Calculated properties

Formula & Case & Theory & Remark & Energy (enthalpy) relative to Ab Bc stacking [meV per unit cell] & Interlayer distance between facing atomic planes [Å] \\
\hline
parallel bilayer of BN midway between Ab Bc and Ab Ca stacking & compressed along the stacking direction at 2 GPa, stacking written bottom first, anions in caps & DFT (LDA) & not checked against measurements & 7.58 & 3.106 \\